Simulation summary

formula	space group	system	theory	remark	energy relative to the ordered Amm2 structure [meV/atom]
ordered In₀.₅Ga₀.₅P₀.₇₅Sb₀.₂₅	#35	Ima2 ordering	PBE0	doubtful: it includes the strain energy of another functional's geometry	-3.662
WFe₂B₃	#63	-	DFT-LDA	doubtful: it includes the strain energy of another functional's geometry	-27.16
ordered Hf₀.₂₅Zr₀.₇₅O₂	#111	-	DFT (PBE)	-	0.077
HfZrS₃O	#74	Imm2 chemical order, 36% hetero-pairs	DFT-LDA	doubtful: it includes the strain energy of another functional's geometry	33.82
Ta₃CN₂	#46	-	DFT (PBE)	doubtful: it includes the strain energy of another functional's geometry	-5.714
ordered Sc₀.₅In₀.₅N	#65	-	rev-vdW-DF2	-	5.698
WMoS₃O	#1	-	DFT-LDA	doubtful: it includes the strain energy of another functional's geometry	-69.65
In3AlP2N2	Imm2	-	DFT-LDA	doubtful: it includes the strain energy of another functional's geometry	-0.453